Computed values

| formula | space group | theory | result |
|---|---|---|---|
| rhombohedral LaInSe2 | R-3m | r2SCAN+rVV10 | E_hull 106 meV atom⁻¹; energy of cohesion 4.60 eV/atom; D_calc 5.47 g/cm³ |
| Sc3Pt4In | R-3m | DFT-r2SCAN | Bader partial charge averaged over Sc sites 1.69 e; Bader partial charge averaged over Pt sites -1.42 e; Bader partial charge averaged over In sites 0.60 e |
| monoclinic CsCePdCl6 | C2 | r2SCAN+U shifted to the HSE06 gap | refractive index at 589 nm in a direction 38° from the a axis 1.63; refractive index at 589 nm for light polarized along b 1.78; refractive index at 589 nm at 48° to the c axis 1.79 |
| orthorhombic Sr2GaAlTe5 | Cmc21 | r2SCAN+rVV10 shifted to the HSE06 gap | static index of refraction (electronic only) 2.87; electronic part of the relative permittivity (εel) 8.22; real part of the complex refractive index at 589 nm 3.27; birefringence in the long-wavelength limit 0.247; Δn at 589 nm 0.450; direct absorption onset at α = 1 μm⁻¹ 1.56 eV |
| Ca2Pd5Au12 | R-3m | DFT-r2SCAN | ρλ along the worst axis 20.7 ×10⁻¹⁶ Ω m² |
| cubic TiMnRuGa | F-43m | DFT-r2SCAN | minimum manganese–gallium bond distance d_min 2.63 Å; minimum titanium–manganese bond distance d_min 2.63 Å; minimum titanium–ruthenium bond distance d_min 2.63 Å |
| tetragonal CaCu4Zn4 | I4/m | DFT-r2SCAN | interband contribution to ε2 at 3 eV 6.1; interband contribution to ε2 at 5 eV 5.0 |
| monoclinic NpNb2O8 | C2/m | DFT-r2SCAN | atomic volume 12.3 A^3/atom |
| LiBaBO3 | P21/c | DFT-HSE06 | calculated direct band gap 6.15 eV; calculated E_gap with SO coupling 6.15 eV |
| rhombohedral ScFe6Ge4 | R-3m | DFT-r2SCAN | atomic volume 13.6 A^3/atom |
| tetragonal Sr2Ag2TeSF2 | P4mm | DFT-HSE06 | calculated direct band gap 1.90 eV; calculated E_gap with SO coupling 1.70 eV; calculated smallest same-k valence-to-conduction gap with SOC 1.70 eV |
| PbCdI2Br2 | C2/m | r2SCAN+rVV10 | E_hull 30 meV atom⁻¹; energy of cohesion 2.58 eV/atom; D_calc 5.68 g/cm³; ΔHf (incl. SOC) -0.809 eV/atom |
| RhAuBi6 | R-3 | r2SCAN+rVV10 | interband contribution to ε2 at 3 eV 14; interband contribution to ε2 at 5 eV 5.0 |
| tetragonal SrAu6Ge2 | P4/mmm | DFT-r2SCAN | Sr-site Vzz -1.99 ×10²¹ V/m²; electric field gradient asymmetry η at the strontium nucleus 0.00; absolute value of eQV_zz/h at the strontium nucleus 14.7 MHz; max. NQR freq. (Sr) 2.45 MHz; Ge-site Vzz 5.57 ×10²¹ V/m²; electric field gradient asymmetry η at the germanium nucleus 0.00 |
| La4Bi2N2S | C2/m | r2SCAN+rVV10 | small-sphere absorption in water over the 400–700 nm range 7.5 μm²/μm³; small-sphere absorption in water over the 700–1350 nm range 4.5 μm²/μm³ |
| triclinic Cs4ZnGe2O7 | P-1 | DFT-r2SCAN | minimum germanium–oxygen bond distance d_min 1.72 Å; minimum zinc–oxygen bond distance d_min 2.01 Å; minimum cesium–oxygen bond distance d_min 2.96 Å |